Computed values

| formula | symmetry | system | functional | remark | result |
|---|---|---|---|---|---|
| pristine (010) facet of Pnma NiSi (smallest lattice constant b) | - | F atom (in FSi; bonded to Si) of reacted SiF2 (split into FSi (on Ni and Si) and F (on Si)), adsorbed at an areal density of 0.89/nm² | r²SCAN ΔSCF on r²SCAN+rVV10 geometries | not checked against measurements; the thin slab distorts; the surface is metastable, as it has a lower form; other products may be lower | F 1s CLS vs. Si-bonded F in gas-phase SiF₂ (WF of the adsorbate-free surface added) -3.48 eV; F 1s initial-state shift vs. Si-bound F in SiF₂(g), adsorbate-free surface work function added -0.59 eV; F 1s core-level shift minus its initial-state part, both relative to F bonded to Si in gas-phase SiF₂ and with the adsorbate-free surface work function added -2.89 eV |
| bare bixbyite In2O3(111) | - | reaction In(Me2amd)* + H(Me2amd)(g) → In(Me2amd)2* + H* (on O) (Me2amd = N,N'-dimethylacetamidinate) at a top In atom (originally bonded to 5 O), 1.78 nm² cell | r²SCAN+rVV10 | not checked against measurements; a state may be metastable | reaction energy ΔE for taking up the ligand -0.30 eV |
| reaction Ru(chd)(CO)* → Ru(CO)* + chd* on Ru(10-15) | - | chd: 1,3-cyclohexadiene | r²SCAN+rVV10//rev-vdW-DF2 | this method puts whole depositions too far uphill | energy of reaction with all species adsorbed separately -0.26 eV |
| amorphous In-Ga-Zn-O (In:Ga:Zn = 5:1:3) | - | O atom (bonded to 3 In and 1 Zn; 3.32 Å from the defect) at an O vacancy holding one H (charge -1; as H on metal; the missing O was bonded to 2 In, 1 Ga and 1 Zn; nearest metals In at 1.8 Å, In at 1.9 Å, In at 2.7 Å, In at 3.3 Å and Ga at 3.6 Å) | r²SCAN | not checked against measurements; a learned potential made the glass; it may ionize in a larger cell; metals trap two of the electrons, and in HSE06 such forms are almost never as stable as charge +1; without the cell's charged background, about 0.2 eV higher per unit of positive charge; with the core hole its sign may differ | initial-state O 1s binding energy relative to the average for oxygen in the defect-free film -0.02 eV; change in the atom's initial-state O 1s binding energy on introducing the defect -0.11 eV |
| amorphous In-Ga-Zn-O (In:Ga:Zn = 2:2:1) | - | O atom (bonded to 1 Ga and 2 Zn; 2.78 Å from the defect) at interstitial H (charge +1; as a hydroxyl; nearest metals Zn at 2.4 Å, In at 2.6 Å, In at 2.7 Å, Zn at 2.8 Å and Ga at 2.9 Å) | LAK on r²SCAN geometries | such values missed their lab check; a learned potential made the glass; the sign means little, as η is near 1 | C_Q (e²qQ/h) of ¹⁷O -3.94 MHz |
| amorphous Al2O3 with 7.2 OH per nm² | - | Mo(CO)6 adsorbed on a full inhibitor layer of trichloro(propyl)silane (bound by Si(nPr)Cl3 + H* → SiC3H7Cl2* + HCl; 2.7 per nm²), less one molecule per cell,, 1.11 nm² cell, gas at 10 Pa | transition-state theory on rev-vdW-DF2//r²SCAN+rVV10 | not checked against measurements; one patch of a glass that a learned potential made; the slab has a lower form; with estimated vibrations | log10 θ_eq of the intact molecule at 250 °C, neglecting reactions -6.9 |
| gaseous Ru(PMe3) | - | name: (trimethylphosphine)ruthenium | binary-encounter-Bethe (BEB) theory on Hartree-Fock orbitals with an ωB97M-V threshold | not checked against measurements; Hartree-Fock's electronic state may differ from DFT's | total electron ionization cross section at 8 eV 1.07 Å²; total electron ionization cross section at 10 eV 2.02 Å²; total electron ionization cross section at 12 eV 3.02 Å²; total electron ionization cross section at 15 eV 4.78 Å²; total electron ionization cross section at 20 eV 8.40 Å²; total electron ionization cross section at 30 eV 13.5 Å² |
| NiSi2 | Fm-3m | free-standing 4.97 nm thick (111) film, 48 atomic layers, both faces Si-terminated and cut 0.78 Å above the next Ni layer, 300 K, current along [1-21] | PBEsol on rescaled r²SCAN geometries | not checked against measurements | width-normalized ballistic conductance 32.1 G₀/nm; area-normalized ballistic conductance 0.500 ×10¹⁵ S/m²; ballistic conductance per unit area normalised by its bulk value 0.821; conductivity normalised by its bulk value at the same constant τ 0.657 |
| uncovered (110) face of molybdenum | - | N atom (in C5H15N2Si; bonded to 2 C and Si) of reacted SiMe2(NMe2)2 (split into C5H15N2Si (on Mo) and CH3 (on Mo)), adsorbed at an areal density of 0.89/nm² | RPBE ΔSCF on r²SCAN+rVV10 geometries | its lab check passed, but had no case like this; other products may be lower; the hole is probably overscreened in this small cell | N 1s BE (vs. E_F, one-point calibration to experiment) 398.49 eV |
| the aqueous conversion of [Cu(CH4N2O)(H2O)2]⁺ (T-shaped, singlet, ligand bound by 1 carbonyl O) to [Cu(CH4N2O)(H2O)3]⁺ (tetrahedral, singlet, ligand bound by 1 carbonyl O) | - | balanced by liquid water; ligand, in any protonation state: urea | ωB97M-V/SMD//B3LYP-D4 with 12 explicit outer waters and a learned potential's vibrations | not checked against measurements; unsure by about 10 kJ/mol | ΔG⦵ at 25 °C 6.0 kJ mol⁻¹ |
| RuTi | Pm-3m | Co on Ru's site | PBEsol on r²SCAN geometries | not checked against measurements | dissolution energy of Co with elemental bulk Co and Ru as reference states 0.87 eV |
| polar orthorhombic (Pca21) HfO2 with Ni on 6.25% of the cation sites and compensating vacancies on 3.12% of the O sites | - | stress-free, one quasi-random Hf30Ni2O62 cell, uniform polarization reversal with the polar and spacer layers swapping roles | PBEsol | the same calculation in r2SCAN+rVV10 missed its lab check; another path to the same state is lower; real films switch at far lower fields | forward intrinsic coercive field (maximum-slope estimate from the switching path) 17.9 MV/cm; intrinsic coercive field from the maximum slope of the switching path, backward 16.0 MV/cm |
| rock salt AlN with compensating vacancies on 4.17% of the cation sites and compensating vacancies on 4.17% of the N sites | - | no external stress, supercell composition Al₄₆N₄₆ | r²SCAN+rVV10 | - | mean atomic charge of Al from Bader analysis 2.54 e; mean atomic charge of N from Bader analysis -2.54 e |
| SiH4 adsorbed on α-cristobalite SiO2(101) with 4.9 Si-CH3 per nm² | - | coverage 0.61 per nm², intact | ωB97M-V//r²SCAN+rVV10 | not checked against measurements | E_ad (negative values indicate attraction to the surface) -0.20 eV |
| hydroxylated m-HfO₂(1̄11) with 2.3 terminal and 2.3 bridging OH groups per nm² | - | band of the bend of OH bonded to Hf (3 modes per cell) at the reacting site before the step O-H* + HfI4 → O-HfI3* + HI, supercell cross-section 1.3 nm² | rev-vdW-DF2 | such values missed their lab check in r2SCAN+rVV10 | intensity-weighted average harmonic wavenumber 681 cm^-1 |
| wurtzite GaN with Sr on 25% of the cation sites and Hf on 25% of the cation sites | - | stress-free, one quasi-random Ga24Sr12Hf12N48 cell, single domain | PBEsol | the same calculation in r2SCAN+rVV10 missed its lab check | d33,f (clamped film, along c) 10.55 pm/V |
| ordered Hf₀.₅Zr₀.₅O₂ | Pc | O vacancy (V(O)), polar orthorhombic phase, Hf and Zr in alternate (001) planes, charge +2, on the O site with 2 Hf at 2.04 to 2.14 Å and 1 Zr at 2.17 Å, atom: O with 2 Hf at 2.09 to 2.10 Å and 1 Zr at 2.25 Å, 2.4 Å from the defect | r²SCAN | - | ground-state Bader charge of O -1.35 e; O Bader charge variation ΔQ with respect to the perfect lattice -0.03 e |
| gas-phase reaction [IrCl(cod)]2 → 2 IrCl(cod) | - | cod: 1,5-cyclooctadiene | a collision-limit estimate on PBE0-D3(BJ) | not checked against measurements | log10 of an upper bound on the high-pressure rate constant in s⁻¹ at 200 °C -5.3; log10 of an upper bound on the high-pressure rate constant in s⁻¹ at 300 °C -0.7; log10 of an upper bound on the high-pressure rate constant in s⁻¹ at 400 °C 2.6 |
| vapor-phase SiH₂ insertion into a bond of VOCl₃ producing VO(SiH₂Cl)Cl₂ | - | - | PW6B95-D3(BJ)//ωB97X-D3(BJ) | the same calculation in ωB97M-V missed its lab check on activation energies | ΔH‡(298 K) relative to separated reactants on the singlet surface -36.6 kJ mol⁻¹ |
| amorphous gallium-zinc oxide (1:5 Ga:Zn) | - | Zn atom (bonded to 5 O at 2.01 to 2.11 Å), pristine, quenched model 2 | LAK on r²SCAN geometries | such values missed their lab check; a learned potential made the glass | ⁶⁷Zn NQCC (C_Q) 14.5 MHz |
| tin-doped ZrO₂, monoclinic P21/c polymorph, 12.5% cation-site doping | - | stress-free, Zr₂₈Sn₄O₆₄ SQS supercell, one configuration | PBEsol | not checked against measurements | average ion-clamped dielectric constant ε_∞ 5.27 |
| peroxide defect (q = +2) formed by hole self-trapping in amorphous In-Zn oxide with In:Zn = 1:1 | - | on atoms within a few angstroms of one oxygen site at the valence band top, originally bonded to zinc at 1.91 and 1.95 Å and indium at 2.09 Å | HSE06 | a learned potential made the glass; not checked against measurements, and a related check on crystals missed; one site in one model | trap depth E_c − E_t (2+/0) 1.47 eV; trap level E_t − E_v (2+/0) 0.53 eV |
| amorphous indium-gallium oxide (1:5 In:Ga) | - | In atom (neighbours O at 2.07, 2.10, 2.11, 2.12 and 2.39 Å; nearest metal Ga at 3.08 Å; 6.15 Å from the defect) at an O vacancy holding one H (charge 0; as H on metal; the missing O was bonded to 3 Ga; nearest metals Ga at 1.8 Å, Ga at 2.0 Å, Ga at 2.7 Å, Ga at 3.1 Å and Ga at 3.4 Å) | HSE06 on r²SCAN geometries | not checked against measurements; a learned potential made the glass; this method's Ga and In couplings were 30 to 70% too small in two measured radicals; the isotropic part lacks core polarization; this form is never the stable one in HSE06 | isotropic part of the ¹¹⁵In hyperfine tensor 185 MHz; smallest-magnitude eigenvalue of the In-115 hyperfine matrix 181 MHz; ¹¹⁵In hyperfine interaction along the principal axis of second-strongest coupling 183 MHz; largest-magnitude principal value of the ¹¹⁵In hyperfine tensor 191 MHz |
| SnNb3S6 | P6322 | r2SCAN structure | PBEsol + Boltzmann transport with a constant mean free path | the same calculation in r2SCAN missed its lab check; so anisotropic that a polycrystal's value can lie far from the mean | ordinary low-field Hall coefficient R_H for B ∥ a at 295 K (negative for electrons) 8.05 ×10⁻¹⁰ m³/C; normal Hall coefficient at 295 K in a weak magnetic field parallel to c (negative for n-type conduction) 15.3 ×10⁻¹⁰ m³/C; orientationally averaged weak-field ordinary Hall coefficient at 295 K 10.5 ×10⁻¹⁰ m³/C |